{"compound": "Im-3m V(100) on P63/mmc MgMoN2(10-10), fit 4", "method": "r²SCAN+rVV10", "shortest distance across [Å]": 2.03, "interface dipole [eV]": 0.391}
{"compound": "Au (111)/SrCaSi (100) contact", "method": "r²SCAN+rVV10 with HSE06 band edges", "remark": "this method failed a lab check: a barrier's change between two metals on one substrate", "electron barrier [eV]": 0.686, "hole barrier [eV]": 0.155}
{"compound": "Ge/InAlP (In fraction 0.25) heterojunction (substrate: Ge(110))", "method": "HSE06 with spin–orbit coupling", "remark": "this method failed a lab check: barrier for electrons", "electron barrier from the first layer into the second [eV]": -0.0467}
{"compound": "SnS on GaS", "method": "HSE06 with r²SCAN's spin-orbit shift", "calculated lower sheet's gap [eV]": 3.30, "calculated upper sheet's gap [eV]": 2.13}
{"compound": "YOBr on PtTe2", "method": "r²SCAN+rVV10 with HSE06 band edges", "electron barrier from the lower sheet into the upper [eV]": 1.73}
{"compound": "hexagonal GaN (11-20) on cubic HfO₂ (110), fit 3", "method": "r²SCAN+rVV10 with HSE06 band edges", "valence offset (film less substrate) [eV]": 1.56, "conduction offset (film less substrate) [eV]": -0.675, "expt.": "the interface of GaN with HfO2: valence band offset 0.3 eV (in size), conduction band offset 0.9 eV (HfO2's edge is the higher, PEALD HfO2, XPS)"}
{"compound": "MnIr (101) grown on FeSn₂ (110)", "method": "r²SCAN+rVV10", "work of separation [J/m²]": 2.76, "shortest distance across [Å]": 2.60, "contact potential [eV]": 0.542}
{"compound": "bilayer with WSi₂N₄ on top of ZrNCl", "method": "HSE06 with r²SCAN's spin-orbit shift", "calculated lower sheet's gap [eV]": 2.88, "calculated upper sheet's gap [eV]": 2.73}